HfGeO4 (Cmmm) by LDA → aggregate shear-wave velocity VS 3.852 km/s, Debye temperature from elastic constants 580.6 K
Sc2InGaO6 (R32), ordering with R32 symmetry, 100% of pairs unlike by SevenNet-0 (machine-learned potential) → aggregate shear-wave velocity VS 3.431 km/s, Debye temperature from elastic constants 503.3 K
Ga2AlSb3 (C222_1) by r2SCAN → aggregate shear-wave velocity VS 2.587 km/s, Debye temperature from elastic constants 277.8 K
SnBi2Se4 (Cmme) by GFN1-xTB (tight binding) → aggregate shear-wave velocity VS 2.158 km/s, Debye temperature from elastic constants 243.8 K
InN (F-43m) by MACE-MPA-0 (machine-learned potential) → aggregate shear-wave velocity VS 2.666 km/s, Debye temperature from elastic constants 351.0 K [measured: InN (P63mc): Debye temperature 660 K (calorimetric, fit over narrow temperature range, heat capacity Debye fit)]
In3AlN4 (Pm) by r2SCAN+SOC → aggregate shear-wave velocity VS 3.309 km/s, Debye temperature from elastic constants 455.3 K
TiVO4 (C2/c) by SevenNet-0 (machine-learned potential) → aggregate shear-wave velocity VS 3.504 km/s, Debye temperature from elastic constants 535.8 K
GaAlP2 (P-4m2) by PBEsol → aggregate shear-wave velocity VS 3.893 km/s, Debye temperature from elastic constants 472.2 K